First-principles data

compound & method & reacting In-Cl bond length in reactant 1 [Å] & BO_Mayer(In–Cl) of the reacting bond in reactant 1 & Hirshfeld partial charge on the In atom of the first reactant [e] & length of the hydrogen–fluorine bond that reacts in the second reactant [Å] & MBO(H–F) for the reacting bond in the second reactant \\
\hline
the gas-phase protolysis InCl2F + HF → InClF2 + HCl & ωB97X-D3(BJ) & 2.28 & 1.07 & 0.77 & 0.93 & 0.97 \\